[r2SCAN meta-GGA] Al₂GaP₃ (P3m1): formation energy from the elements = -0.67 eV/atom
[MACE-MPA-0+D3(BJ) (machine-learned potential)] Ga₆InP₇ (R3): formation energy from the elements = -0.37 eV/atom
[SevenNet-0 (machine-learned potential)] Ac₂OH₄ (R-3m): formation energy from the elements = -1.20 eV/atom
[MACE-MPA-0 (machine-learned potential)] Ta₂ZrSi₂ (P4/mbm): formation energy from the elements = -0.61 eV/atom
[DFT-LDA] AgCdTi₄ (Pmmn) (remark: doubtful: it includes the strain energy of another functional's geometry): formation energy from the elements = -0.08 eV/atom
[DFT-LDA] AlZnFe₂ (I4/mmm), FM (remark: doubtful: it includes the strain energy of another functional's geometry): formation energy from the elements = -0.11 eV/atom
[DFT (PBEsol)] WO2 (Fm-3m): formation energy from the elements = -1.51 eV/atom; vs measured: WO2 (P21/c): formation enthalpy = -570 kJ/mol (298 K)
[WC] PbTlCl₃ (Pnma) (remark: doubtful: it includes the strain energy of another functional's geometry): formation energy from the elements = -1.19 eV/atom
[SevenNet-l3i5 (machine-learned potential)] In₄CoLa (Cmcm): formation energy from the elements = -0.34 eV/atom
[MACE-MPA-0 (machine-learned potential)] WPd6Ga (P4/mmm): formation energy from the elements = -0.28 eV/atom
[HSE06 hybrid DFT] Ni₄CoPd₂ (Imm2) (remark: doubtful: it includes the strain energy of another functional's geometry): formation energy from the elements = -0.15 eV/atom
[DFT (PBEsol)] In₂CuAu₂ (C2/m): formation energy from the elements = 0.02 eV/atom